r²SCAN gives In solute atom at the Σ9 (221) symmetric tilt grain boundary about the [1-10] axis in body-centred cubic Mo (substitutional at a Mo site 0.8 Å from the GB plane, one solute per 0.89 nm²) (remark: this method missed its lab check) an impurity segregation energy with respect to the substitutional position in bulk Mo (negative = attractive) of -0.65 eV.